- HfP (hafnium phosphide) (space group Fm-3m), (001) face, 7.9 Å film: DFT (PBEsol) work function 3.76 eV